Calculated properties

## the aqueous cleavage of the Hf-O bond of Hf(OH)3-OAl(OH)2(H2O) (a cluster model of doped or mixed HfO2) by H3PO4, 3 further explicit waters, etchant at 1 mol/L, a path on which the metal first binds the new group
LC-ωPBE-D3(BJ)/SMD//B3LYP-D4 results
remark: this method missed its lab check; the change with temperature is unreliable; the metal has fewer neighbors than in many solids, so may react far more easily than its film; the metal may hold too few waters; ωB97M-V's barriers on metals are below measured ones; forms with a further bridge, which can be much lower, were left out
log10 of the per-bond transition state theory rate in s⁻¹ at 80 °C in 1 M etchant: 6.6
log10 of the per-bond transition state theory rate in s⁻¹ at 160 °C in 1 M etchant: 7.7

## cleavage of the Si–O bond by H3PO4 in water for the Si(OH)F2-OSiH3 cluster model of SiO2, explicit solvation by 4 further H2O, 1 mol dm⁻³ etchant, by an associative mechanism
PBE0-D3(BJ)/SMD//B3LYP-D4 results
remark: this method missed its lab check; the change with temperature is unreliable
log10 of the per-bond transition state theory rate in s⁻¹ at 80 °C in 1 M etchant: 3.9
log10 of the per-bond transition state theory rate in s⁻¹ at 160 °C in 1 M etchant: 3.8

## Si-Si scission by F⁻(aq) (Si model cluster: Si(OH)3-Si(SiH3)3), explicit solvation by 3 further H2O, 1 mol dm⁻³ etchant, by an associative mechanism
PBE0-D3(BJ)/SMD//B3LYP-D4 results
remark: this method missed its lab check; the change with temperature is unreliable
log10 of the per-bond transition state theory rate in s⁻¹ at 80 °C in 1 M etchant: 4.0

## aqueous reaction of water with the SiGe model cluster Ge(SiH3)(OH)2-SiH3 that breaks the Ge–Si bond, etchant at 1 mol/L, no additional explicit waters, direct adduct-free path
ωB97M-V/C-PCM//B3LYP-D4 results
remark: this method missed its lab check; the change with temperature is unreliable; ωB97M-V's barriers for Ge and SiGe are far above those from measured etch rates
log10 k (Eyring, per bond, k in s⁻¹, 80 °C, pure water): -15.1
log10 k (Eyring, per bond, k in s⁻¹, 160 °C, pure water): -10.7

## oxidation of the Si-Si linkage in SiH2F-SiH3 (a molecular model of silicon) in aqueous media with H2SO5 as the oxidant, microsolvated by 3 additional waters, 1 M etchant with its components preassociated, oxidation via a stepwise route
r²SCAN-D4/SMD//B3LYP-D4 results
remark: this method missed its lab check; the change with temperature is unreliable
per-bond log10 TST rate (rate in s⁻¹) for 1 M preassociated etchant at T = 80 °C: 0.0
per-bond log10 TST rate (rate in s⁻¹) for 1 M preassociated etchant at T = 130 °C: 0.5

## the aqueous cleavage of the Si-Si bond of SiH3-SiH3 (a cluster model of silicon) by OH⁻, 1 further explicit water, etchant at 1 mol/L, associative path
ωB97M-V/C-PCM//B3LYP-D4 results
remark: this method missed its lab check; the change with temperature is unreliable; with so few waters the barrier may be far off
log10 of the per-bond transition state theory rate in s⁻¹ at 80 °C in 1 M etchant: 7.5

## the aqueous cleavage of the Si-N bond of Si(NHSiH3)2(OH)-NHSiH3 (a cluster model of silicon nitride) by H3PO4 with H3O⁺, 3 further explicit waters, etchant at 1 mol/L, its parts already together, associative path
r²SCAN-D4/SMD//B3LYP-D4 results
remark: this method missed its lab check; the change with temperature is unreliable; ωB97M-V's Si-N barriers are far below those from measured etch rates
per-bond log10 TST rate (rate in s⁻¹) for 1 M preassociated etchant at T = 80 °C: 3.7
per-bond log10 TST rate (rate in s⁻¹) for 1 M preassociated etchant at T = 160 °C: 3.4

## F⁻-induced scission of the Si-Br bond of the halogen-etched Si model cluster Si(SiH3)3-Br in water, explicit solvation by 2 further H2O, 1 mol dm⁻³ etchant, by an associative mechanism
r²SCAN-D4/SMD//B3LYP-D4 results
remark: this method missed its lab check; the change with temperature is unreliable; rough, as its top isn't a saddle
log10 of the per-bond transition state theory rate in s⁻¹ at 80 °C in 1 M etchant: 7.5

## Si–Ge bond cleavage in SiH2(GeH3)-GeH3 (a cluster model of SiGe) by OH⁻ in aqueous solution, no extra explicit H2O, [etchant] = 1 M, associative mechanism
LC-ωPBE-D3(BJ)/SMD//B3LYP-D4 results
remark: this method missed its lab check; the change with temperature is unreliable; with so few waters the barrier may be far off; ωB97M-V's barriers for Ge and SiGe are far above those from measured etch rates
log10 of the per-bond transition state theory rate in s⁻¹ at 80 °C in 1 M etchant: 7.2

## cleavage of the In–As bond by H3PO4 in water for the InCl2(H2O)-AsH2 cluster model of InAs, 3 additional explicit water molecules, 1 M etchant, pathway in which the metal first binds the incoming group
r²SCAN-D4/SMD//B3LYP-D4 results
remark: this method missed its lab check; the change with temperature is unreliable; the metal has fewer neighbors than in many solids, so may react far more easily than its film; the metal may hold too few waters; ωB97M-V's barriers on metals are below measured ones
log10 of the per-bond transition state theory rate in s⁻¹ at 80 °C in 1 M etchant: 3.7
log10 of the per-bond transition state theory rate in s⁻¹ at 160 °C in 1 M etchant: 4.2

## aqueous cleavage of the Ge-Ge bond of Ge(OGeH3)2(GeH3)-GeH3 (a cluster model of germanium under its native oxide) by water, pure water, 3 explicit water molecules added, via the associative pathway
ωB97M-V/C-PCM//B3LYP-D4 results
remark: this method missed its lab check; the change with temperature is unreliable; ωB97M-V's barriers for Ge and SiGe are far above those from measured etch rates
log10 k (Eyring, per bond, k in s⁻¹, 80 °C, pure water): -10.3
log10 k (Eyring, per bond, k in s⁻¹, 160 °C, pure water): -7.8

## aqueous cleavage of the Si-B bond of SiH2(OH)-BH3⁻ (a cluster model of boron-doped silicon) by water (helped by H3PO4), 3 more waters included explicitly, 1 mol dm⁻³ etchant, proceeds directly with no adduct
LC-ωPBE-D3(BJ)/SMD//B3LYP-D4 results
remark: this method missed its lab check; the change with temperature is unreliable
log10 of the per-bond transition state theory rate in s⁻¹ at 80 °C in 1 M etchant: 0.6
log10 of the per-bond transition state theory rate in s⁻¹ at 160 °C in 1 M etchant: 1.1

## aqueous cleavage of the Si-N bond of Si(SiH3)3-NHSiH3 (a cluster model of silicon-rich nitride) by water (helped by H3PO4), 3 more waters included explicitly, 1 mol dm⁻³ etchant, proceeds directly with no adduct
ωB97M-V/C-PCM//B3LYP-D4 results
remark: this method missed its lab check; the change with temperature is unreliable; ωB97M-V's Si-N barriers are far below those from measured etch rates
log10 of the per-bond transition state theory rate in s⁻¹ at 80 °C in 1 M etchant: 5.0
log10 of the per-bond transition state theory rate in s⁻¹ at 160 °C in 1 M etchant: 4.6

## aqueous acid hydrolysis of the Si-H bond of SiH2(SiH3)-H, a cluster model of silicon, with H3O⁺, 3 more waters included explicitly, 1 mol dm⁻³ etchant, proceeds directly with no adduct
ωB97M-V/C-PCM//B3LYP-D4 results
remark: this method missed its lab check; the change with temperature is unreliable; probably too high, as the hydronium must stay beside the bond
log10 of the per-bond transition state theory rate in s⁻¹ at 80 °C in 1 M etchant: -8.2
log10 of the per-bond transition state theory rate in s⁻¹ at 160 °C in 1 M etchant: -6.0

## aqueous cleavage of the Si-Si bond of SiH(OSiH3)(SiH3)-SiH3 (a cluster model of silicon's native oxide) by acid hydrolysis with H3O⁺, 3 more waters included explicitly, 1 mol dm⁻³ etchant, proceeds directly with no adduct
DLPNO-CCSD(T)/CBS//B3LYP-D4 plus ωB97M-V/SMD solvation results
remark: this method missed its lab check; the change with temperature is unreliable; probably too high, as the hydronium must stay beside the bond
log10 of the per-bond transition state theory rate in s⁻¹ at 80 °C in 1 M etchant: -15.5
log10 of the per-bond transition state theory rate in s⁻¹ at 160 °C in 1 M etchant: -12.2

## Ga–O scission in Ga2O3 by NH2OH(aq) (attacking atom: O, cluster model: Ga(OH)2(H2O)-OGa(OH)2(H2O)), 3 additional explicit water molecules, 1 M etchant, pathway in which the metal first binds the incoming group
r²SCAN-D4/SMD//B3LYP-D4 results
remark: this method missed its lab check; the change with temperature is unreliable; the metal has fewer neighbors than in many solids, so may react far more easily than its film; the metal may hold too few waters; ωB97M-V's barriers on metals are below measured ones; forms with a further bridge, which can be much lower, were left out
log10 of the per-bond transition state theory rate in s⁻¹ at 80 °C in 1 M etchant: 8.9

## reaction of F⁻(aq) with the low-k SiOCH model cluster Si(CH3)F2-OSiH3 that breaks the Si–O bond, explicit solvation by 3 further H2O, 1 mol dm⁻³ etchant, by an associative mechanism
LC-ωPBE-D3(BJ)/SMD//B3LYP-D4 results
remark: this method missed its lab check; the change with temperature is unreliable; rough, as its top isn't a saddle
log10 of the per-bond transition state theory rate in s⁻¹ at 80 °C in 1 M etchant: -1.4

## cleavage of the V–O bond by HF in water for the VO(OH)2-OVO(OH)2 cluster model of V2O5, 3 additional explicit water molecules, 1 M etchant, pathway in which the metal first binds the incoming group
ωB97M-V/C-PCM//B3LYP-D4 results
remark: this method missed its lab check; the metal has fewer neighbors than in many solids, so may react far more easily than its film; the metal may hold too few waters; ωB97M-V's barriers on metals are below measured ones; forms with a further bridge, which can be much lower, were left out
log10 of the per-bond transition state theory rate in s⁻¹ at 25 °C in 1 M etchant: 0.9

## hydrolysis of the Si–F bond of Si(OH)3-F in water, 1 extra explicit H2O, pure water, associative mechanism
DLPNO-CCSD(T)/CBS//B3LYP-D4 plus ωB97M-V/SMD solvation results
remark: this method missed its lab check; the change with temperature is unreliable
log10 k (Eyring, per bond, k in s⁻¹, 80 °C, pure water): -4.3
log10 k (Eyring, per bond, k in s⁻¹, 160 °C, pure water): -2.6

## aqueous-phase Si–O bond scission in the SiO2 cluster model Si(OSiH3)(OH)F-OSiH3 by HF in the presence of H3PO4, 3 more waters included explicitly, 1 mol dm⁻³ etchant with its components already associated, proceeds associatively
LC-ωPBE-D3(BJ)/SMD//B3LYP-D4 results
remark: this method missed its lab check; the change with temperature is unreliable
per-bond log10 TST rate (rate in s⁻¹) for 1 M preassociated etchant at T = 80 °C: 5.3
per-bond log10 TST rate (rate in s⁻¹) for 1 M preassociated etchant at T = 160 °C: 4.9

## Ti silicate Si-O scission by F⁻(aq) (cluster model SiF3-OTi(OH)3), explicit solvation by 3 further H2O, 1 mol dm⁻³ etchant, by an associative mechanism
r²SCAN-D4/SMD//B3LYP-D4 results
remark: this method missed its lab check; the change with temperature is unreliable; the metal has fewer neighbors than in many solids, so may react far more easily than its film; the metal may hold too few waters; forms with a further bridge, which can be much lower, were left out
log10 of the per-bond transition state theory rate in s⁻¹ at 80 °C in 1 M etchant: 5.1

## aqueous-phase rupture of the Ti–N linkage in TiF3-NH2, a molecular model of surface-oxidised titanium nitride, by water alone, pure-water hydrolysis, 3 explicit water molecules added
ωB97M-V/C-PCM//B3LYP-D4 results
remark: this method missed its lab check; the change with temperature is unreliable; the metal has fewer neighbors than in many solids, so may react far more easily than its film; the metal may hold too few waters; ωB97M-V's barriers on metals are below measured ones
log10 k (Eyring, per bond, k in s⁻¹, 80 °C, pure water): 5.5
log10 k (Eyring, per bond, k in s⁻¹, 160 °C, pure water): 6.8

## Ga(OH)2(H2O)-PH2 + H2O2 reaction in water (Ga–P bond oxidation, cluster model of GaP), etchant conc. 1 M, multistep oxidation, 0 extra explicit H2O
DLPNO-CCSD(T)/CBS//B3LYP-D4 plus ωB97M-V/SMD solvation results
remark: this method missed its lab check; the change with temperature is unreliable; B3LYP-D4 and ωB97M-V disagree, so the saddle may be misplaced; the metal has fewer neighbors than in many solids, so may react far more easily than its film; the metal may hold too few waters; ωB97M-V's barriers on metals are below measured ones
log10 of the per-bond transition state theory rate in s⁻¹ at 80 °C in 1 M etchant: -2.4

## aqueous cleavage of the Si-O bond of Si(OH)-O at a corner of the cube Si8O12, whose other corners bear H (a cluster model of SiO2) by F⁻, explicit solvation by 3 further H2O, 1 mol dm⁻³ etchant, by an associative mechanism
r²SCAN-D4/SMD//B3LYP-D4 results
remark: this method missed its lab check; the change with temperature is unreliable
log10 of the per-bond transition state theory rate in s⁻¹ at 80 °C in 1 M etchant: 2.9

## the aqueous cleavage of the Si-Ge bond of SiH2(GeH3)-GeH3 (a cluster model of SiGe) by HF2⁻, 2 further explicit waters, etchant at 1 mol/L, associative path
PBE0-D3(BJ)/SMD//B3LYP-D4 results
remark: this method missed its lab check; the change with temperature is unreliable; ωB97M-V's barriers for Ge and SiGe are far above those from measured etch rates
log10 of the per-bond transition state theory rate in s⁻¹ at 80 °C in 1 M etchant: -2.1

## HF2⁻ attack in aqueous solution that breaks the Si–Si bond of SiH-Si below the dimer of a nine-atom Si(100) cluster passivated with hydrogen, explicit solvation by 3 further H2O, 1 mol dm⁻³ etchant, by an associative mechanism
PBE0-D3(BJ)/SMD//B3LYP-D4 results
remark: this method missed its lab check; the change with temperature is unreliable
log10 of the per-bond transition state theory rate in s⁻¹ at 80 °C in 1 M etchant: -5.2

## aqueous cleavage of the Sn-O bond of Sn(OH)3-OSn(OH)2CH3 (a cluster model of a tin-oxo resist) by HF with H3O⁺, via initial addition of the incoming ligand to the metal, 1 M etchant as a preformed complex, 3 added explicit waters
ωB97M-V/C-PCM//B3LYP-D4 results
remark: this method missed its lab check; the change with temperature is unreliable; the metal has fewer neighbors than in many solids, so may react far more easily than its film; the metal may hold too few waters; ωB97M-V's barriers on metals are below measured ones; forms with a further bridge, which can be much lower, were left out
per-bond log10 TST rate (rate in s⁻¹) for 1 M preassociated etchant at T = 80 °C: 4.7

## H2O2/HCl oxidation of the Ge-Ge bond in GeH(GeH3)2-GeH3, a cluster model of germanium, in water, 1 mol dm⁻³ preassociated etchant, 3 further water molecules treated explicitly, oxidation in one elementary step
r²SCAN-D4/SMD//B3LYP-D4 results
remark: this method missed its lab check; the change with temperature is unreliable; ωB97M-V's barriers for Ge and SiGe are far above those from measured etch rates
per-bond log10 TST rate (rate in s⁻¹) for 1 M preassociated etchant at T = 80 °C: -2.7

## aqueous OH⁻ attack on the Si-H bond of the H-rich nitride or polysilazane model cluster SiH2(NH2)-H, explicit solvation by 3 further H2O, 1 mol dm⁻³ etchant, by an associative mechanism
r²SCAN-D4/SMD//B3LYP-D4 results
remark: this method missed its lab check; the change with temperature is unreliable
log10 of the per-bond transition state theory rate in s⁻¹ at 80 °C in 1 M etchant: 5.4

## Sn–O bond cleavage in Sn(OH)3-OSn(OH)2CH3 (tin-oxo photoresist cluster model) by H3PO4 in aqueous solution, 3 additional explicit water molecules, 1 M etchant, pathway in which the metal first binds the incoming group
PBE0-D3(BJ)/SMD//B3LYP-D4 results
remark: this method missed its lab check; the change with temperature is unreliable; rough, as its top isn't a saddle; the metal has fewer neighbors than in many solids, so may react far more easily than its film; the metal may hold too few waters; ωB97M-V's barriers on metals are below measured ones; forms with a further bridge, which can be much lower, were left out
log10 of the per-bond transition state theory rate in s⁻¹ at 80 °C in 1 M etchant: 7.3
log10 of the per-bond transition state theory rate in s⁻¹ at 160 °C in 1 M etchant: 8.3

## oxidation of the Ge–Sn bond in the GeSn cluster model GeF3-SnH3 by HO2⁻ in water, reactants plus 3 explicit H2O, etchant conc. 1 M, multistep oxidative route
ωB97M-V/C-PCM//B3LYP-D4 results
remark: this method missed its lab check; the change with temperature is unreliable; another path, with a much lower barrier, may be taken instead; a lower path may exist; probably too high, as this functional overestimates saddles with a long O-O bond
log10 of the per-bond transition state theory rate in s⁻¹ at 80 °C in 1 M etchant: 0.4

## aqueous cleavage of the Si-O bond of Si(CH3)(OH)2-OSiH3 (a cluster model of a low-k organosilicate) by acetic acid, explicit solvation by 3 further H2O, 1 mol dm⁻³ etchant, by an associative mechanism
PBE0-D3(BJ)/SMD//B3LYP-D4 results
remark: this method missed its lab check; the change with temperature is unreliable
log10 of the per-bond transition state theory rate in s⁻¹ at 80 °C in 1 M etchant: -1.2